First-principles data

- gas-phase dissociative electron attachment e⁻ + B(allyl)Me2 → BMe2⁻ + allyl: B2GP-PLYP-D3(BJ)//ωB97X-D3(BJ) (remark: not checked against measurements) thermochemical threshold at 0 K 3.72 eV
- amorphous SiO$_{2}$ with 4.1 OH/nm², tricarbonyl(cycloheptatriene)molybdenum adsorbed on a full inhibitor layer of trimethoxy(propyl)silane (bound by Si(nPr)(OMe)3 + H* → SiC5H13O2* + CH4O; 2.8 per nm²), less one molecule per cell,, 1.45 nm² surface unit cell: HSE06-D3(BJ)//r²SCAN+rVV10 (remark: not checked against measurements; one patch of a glass that a learned potential made; the slab has a lower form) molecular adsorption energy (negative if bound) -1.00 eV
- CH$_{3}$CCH* → CH$_{3}$CC* + H* on Al/Ir-terminated IrAl(110): RPBE//rev-vdW-DF2 (remark: not checked against measurements) reaction energy relative to isolated adsorbed species, without coadsorbate interactions 0.53 eV
- the gas-phase dissociation SnMeCl → SnCl + CH3: ωB97M-V//ωB97X-D3(BJ) (remark: not checked against measurements) bond dissociation energy (BDE) at 0 K 2.37 eV
- 4H-CSi (space group P6$_{3}$mc, No. 186), interstitial Co, minimum-energy configuration at every charge state: DFT-HSE06 (remark: not checked against measurements) formation enthalpy change ΔH$_{f}$ of the defect (q = +1, E$_{F}$ = E$_{VBM}$) at -1.5% hydrostatic volumetric strain 175 meV, formation enthalpy change ΔH$_{f}$ of the defect (q = +1, E$_{F}$ = E$_{VBM}$) at +1.5% hydrostatic volumetric strain -168 meV, E$_{form}$(ε$_{biax}$ = -2%) − E$_{form}$(ε$_{biax}$ = 0), (001) plane, q = +1, E$_{F}$ = E$_{V}$ 601 meV, E$_{form}$(ε$_{biax}$ = +2%) − E$_{form}$(ε$_{biax}$ = 0), (001) plane, q = +1, E$_{F}$ = E$_{V}$ -375 meV, strain-induced shift in formation energy for charge state q = +1 with E$_{F}$ at the valence band maximum, uniaxial stress along [100], ε = -1% 166 meV, strain-induced shift in formation energy for charge state q = +1 with E$_{F}$ at the valence band maximum, uniaxial stress along [100], ε = +1% -61 meV
- 2H-S$_{2}$W (space group P6$_{3}$/mmc, No. 194), Au-on-W substitution: r²SCAN+rVV10 (remark: this charge state isn't settled) Bader charge of the Au atom in charge state -2 0.25 e
- wurtzite Al$_{0.67}$Sc$_{0.33}$N with 8.33% Ga on the cation sublattice, (0001) film, -1% biaxial strain, one Al$_{28}$Sc$_{16}$Ga$_{4}$N$_{48}$ SQS, single-domain: DFT-PBEsol (remark: not checked against measurements) e$_{33}$ 2.18 C/m², e$_{31}$ -0.76 C/m², e$_{15}$ -0.33 C/m², effective thin-film piezoelectric coefficient e$_{31}$,f -2.09 C/m²
- baddeleyite-type HfO$_{2}$, Cu-on-Hf substitution, charge -2, spin 1/2, about C1 symmetry, nucleus: Hf with 7 O at 1.99 to 2.27 Å, 3.73 Å from the atom with the most spin: DFT-HSE06 (remark: hardly checked against measurements for such a metal; the isotropic part lacks core polarization) smallest-magnitude principal value of the ¹⁷⁷Hf hyperfine tensor 5.23 MHz, intermediate-magnitude principal value of the ¹⁷⁷Hf hyperfine tensor 5.41 MHz, hafnium-177 hyperfine interaction tensor eigenvalue farthest from zero 7.08 MHz
- two-atom system of uncharged Tc and Ba in free space, lowest-energy state found, zero impact parameter, as a function of c.m. collision energy: scalar-relativistic MP2 (remark: not checked against measurements; less sure, as one determinant describes the pair poorly) minimum interatomic separation R$_{min}$ in a collision at 3000 eV 0.516 Å
- reaction Ru(Me-amd)(CO)2* → Ru(Me-amd)(CO)* + CO* on Ru(10-11), Me-amd: N,N'-dimethylacetamidinate: optB88-vdW//rev-vdW-DF2 (remark: the same calculation in rev-vdW-DF2 missed its lab check) E$_{a}$ from the adsorbed reactant 0.33 eV
- wurtzite OZn, Ag-on-Zn substitution, net spin moment: 2 μB for charge +1, 1 μB for charge 0: DD-r²SCAN total mass-weighted distortion ΔQ (+1/0) 2.77 amu^½ Å, maximum atomic displacement between charge states +1 and 0 0.19 Å
- cubic Mo (space group Im$\bar{3}$m, No. 229), Cu on Mo's site at the 1/2⟨111⟩ screw dislocation, dislocation with b = 1/2⟨111⟩ lying along ⟨111⟩, defect–image distance 8.1 Å along the line: DFT-PBEsol Cu nearest-neighbour distance at the dislocation core 2.62 Å, net charge of Cu at the dislocation core from Löwdin population analysis 0.58 e, distance of the lowest-energy site from the dislocation core centre 1.6 Å, excess Voronoi cell volume at its preferred segregation site in the solute-free core 3.3 %
- Al on W's site in a stack of orthorhombic Hf0.5Zr0.5O2 between W(001) electrodes, electrode plane in contact with the oxide, interface 1, first shell of 2 Hf + 8 W, defect coverage 7.5×10¹³ cm⁻²: DFT-r2SCAN (remark: one site in one model) shortest bond distance from the Al atom, to a neighboring W 2.71 Å, net atomic charge of Al from Bader analysis 0.54 e
- Br⁻ + AsClBr dissociation channel of isolated AsClBr$_{2}$⁻: ωB97M-V//ωB97X-D3(BJ) (remark: not checked against measurements) fragmentation energy at 0 K 1.21 eV
- c-Si, defect pair of a substitutional Sn dopant and a substitutional N dopant, charge 0, spin 1/2, about C3v symmetry, nucleus: Si with 4 Si at 2.35 to 2.36 Å, 6.0 Å from the atom with the most spin, mean of 3 alike: r²SCAN on HSE06 geometries (remark: the isotropic part lacks core polarization) isotropic part of the ²⁹Si hyperfine tensor -20.0 MHz, ²⁹Si anisotropic HFCC A$_{aniso}$ (A∥ = A$_{iso}$ + 2A_aniso) -1.60 MHz
- RuO$_{2}$(110), bare before modification, with each of 0.9 O per nm² replaced by 2 Cl, reaction O(surface) + Cl2(g) → 2 Cl(surface) + 1/2 O2(g), surface unit cell of 1.18 nm²: r²SCAN+rVV10 (remark: not checked against measurements) average reaction energy from zero to this coverage -1.84 eV